InN (indium nitride), P on the N site (P_N) | DD-RSH-CAM (remark: this charge state isn't settled) | d_min(P–In), q = +1: 2.44 Å | displacement of P from the lattice site in charge state +1: 0.07 Å